Task: estimate the r2SCAN+rVV10 result for the (211) face of zincblende indium monobismuthide.
Answer: specific surface energy 0.5 J/m^2

Task: estimate the r2SCAN result for tetragonal ErZrMn₄Si₄ in No. 123.
Answer: G 93 GPa and elastic modulus (E) 231 GPa

Q: What does the bands' velocities (r2SCAN, with PBEsol's spin-orbit correction) give for cubic La₄Sb₃ in No. 220?
A: The unscreened plasma frequency (r2SCAN, spin-orbit corrected where applicable) is 2.02 eV.

Task: estimate the Boltzmann equation in r2SCAN, with N's mass set to 42 result for Nb3N2 in R-3c (temperature: 300, mass of: N, mass: 42.0).
Answer: average phonon linewidth-to-frequency ratio at room temperature from the r2SCAN Boltzmann transport equation with the mass of one element modified 0.28 %, off-diagonal share of the phonon thermal conductivity at room temperature from r2SCAN Boltzmann transport with one atomic species assigned a different mass 0.54 %, Γ_4ph/Γ_total of heat-carrying phonons at room temperature (r2SCAN, BTE, mass of one element changed) 2.7 % and Λ50 at room temperature (phonon BTE, r2SCAN, mass of one element changed) 75.5 nm

Task: estimate the r2SCAN result for Ba3Ga3TaSi2O14 in P321.
Answer: Debye average elastic wave velocity (vm) 3.33 km/s, maximum speed of sound in any direction 5.78 km/s, minimum sound velocity over all directions 2.79 km/s, polycrystalline acoustic impedance 30.2 MRayl and minimum lattice thermal conductivity at room temperature (Cahill model) 0.96 W/(m·K)

Q: What does r2SCAN give for the (013) face of orthorhombic HoFeCo in No. 74?
A: The electron work function is 3.4 eV.

Q: What does Ziman's formula (on r2SCAN's electron-phonon coupling, with PBEsol's spin-orbit correction) give for orthorhombic Ca₃La₃Pt₄ in No. 38?
A: The phonon-limited temperature coefficient of resistivity α (300 K) is 0.342 % per K.

Q: What does r2SCAN+rVV10 give for Ga4SbAs3 in P-43m?
A: The total magnetic moment per atom is 0.0 μB/atom.